{"compound": "Al₂AsSb", "space_group": "P3m1", "method": "DFT-PBEsol", "volume [Å³ per atom]": 26}
{"compound": "Cd₃Hg₃Zn₂Se₈", "space_group": "Cmm2", "system": "+0.8% biaxial strain in the (001) plane", "method": "Stillinger-Weber (force field)", "lowest optical phonon at the zone centre (negative if imaginary) [cm⁻¹]": 52.45}
{"compound": "AgBiAsI", "space_group": "Pmc2₁", "method": "DFT-PBEsol", "density of states within about 0.4 eV of the Fermi level [states/eV per atom]": 0.345}
{"compound": "Pb3ICl5", "system": "sheet", "method": "RPBE", "hole mass (harmonic mean over directions) [m_e]": 2.477}